Q: What does DFT (PBEsol) give for Cs3RbAuI2Cl (Pm)?
A: The isotropic shear modulus μ (Hill approximation) is 5.14 GPa, the VRH Young's modulus is 13.34 GPa, the highest Gamma-point phonon wavenumber of the calculated cell is 103.8 1/cm, the alloy formation enthalpy from the P2/m parent compounds Rb4AuI2Cl and Cs4AuI2Cl is 2.963 meV/atom, the Poisson's ratio (Hill) is 0.298 and the polycrystalline P-wave velocity is 2.051 km/s.

Q: What does DFT (r2SCAN) give for ordered Cd0.6Hg0.4Te (R3m)?
A: The formation energy from the elements is -0.42 eV per atom.

Task: estimate the HSE06+D3(BJ) result for ordered In1.5Al0.5S3 (Cm) (applied [100]–[010] shear of +2.4%) (remark: doubtful: the cells may differ in a second way, such as a distortion that only some of them made, so their differences needn't come from the stated change).
Answer: computed E_g (direct) 1.869 eV, energy relative to the unstrained structure 0.004 meV/atom and shearing stress 0.575 GPa

Q: What does N12 give for AuTaO3 (R-3c)?
A: The second-order elastic constant C13 is 185.7 GPa, the second-order elastic constant C33 is 288.4 GPa, the second-order elastic constant C44 is 103.6 GPa, the Poisson's ratio (Hill) is 0.345, the polycrystalline P-wave velocity is 5.180 km/s and the isotropic aggregate V_S is 2.519 km/s.

Task: estimate the BEEF-vdW result for SrAuSF (P4/nmm).
Answer: average volume per atom 19.8 Å³ per atom

Task: estimate the DFT (r2SCAN) result for Ti6Mn4CoPd (I4/mmm).
Answer: formation energy from the elements -0.26 eV per atom

Task: estimate the DFT (PBEsol) result for chalcopyrite ZnSnP2 (I-42d) (at 2 GPa).
Answer: average volume per atom 21.7 Å³ per atom

Task: estimate the hybrid DFT (HSE06) result for CoGa2 (P4/mmm) (+2% (110) biaxial strain).
Answer: electronic DOS in a window of about ±0.2 eV centered on the Fermi energy 0.407 states/eV per atom and Fermi velocity averaged over the Fermi surface 7.084 10⁵ m/s

Task: estimate the PET-OMAD-S (machine-learned potential) result for Zn2HgPI3 (Pm) (lattice fixed to that of Zn2HgAsI3) (remark: without LO-TO splitting).
Answer: highest phonon wavenumber at q = 0 (without LO–TO splitting) 367 1/cm

Task: estimate the DFT (r2SCAN) result for Bi3InO (Pm-3m).
Answer: average volume per atom 25.2 Å³ per atom

Q: What does DFT (r2SCAN) give for La2InCuSi2 (P-6m2) (remark: doubtful: two programs disagree under PBEsol)?
A: The c-axis resistivity–mean free path product is 109.9 10⁻¹⁶ Ω m².

Q: What does DFT (PBEsol) give for HgZn5S4Te2 (Cm) (remark: without LO-TO splitting)?
A: The highest phonon wavenumber at q = 0 (without LO–TO splitting) is 311 1/cm.

Task: estimate the r2SCAN+rVV10 result for Re2N (P63/mmc).
Answer: electronic DOS in a window of about ±0.2 eV centered on the Fermi energy 0.339 states/eV per atom

Q: What does optB86b-vdW give for La3Zn2Ga (P4/mmm)?
A: The electronic DOS in a window of about ±0.4 eV centered on the Fermi energy is 0.947 states/eV per atom.

Q: What does HSE03 give for Sn2PbSi (P3m1)?
A: The electronic DOS in a window of about ±0.2 eV centered on the Fermi energy is 0.138 states/eV per atom.

Q: What does PBEsol+SOC give for MnFe2In (Fm-3m)?
A: The electronic DOS in a window of about ±0.2 eV centered on the Fermi energy is 0.754 states/eV per atom, the maximum atom-resolved spin moment is 2.772 μB and the maximum absolute m_orb over all atomic sites is 0.023 μB.